ordered Hf0.5Zr0.5S2, V_S⁰ (next to 1 Hf and 2 Zr) in a sheet, 24-atom cell, from the pure elements by r2SCAN => energy of formation 3.72 eV
zinc silicon nitride (space group R3m), Si_i⁰, 28-atom cell, from the pure elements by r2SCAN+rVV10 (remark: doubtful: a label or description may not fit the structure that was computed) => energy of formation 3.46 eV
Mo3TiHf2N6 (space group P1), V_Hf⁰ (site 2 of 2), 36-atom cell, from the pure elements by optPBE-vdW (remark: doubtful: it includes the strain energy of another functional's geometry) => energy of formation 3.63 eV
PbZr2O2 (space group I4/mmm), B_i⁰, 25-atom cell, from the pure elements by r2SCAN => energy of formation 0.84 eV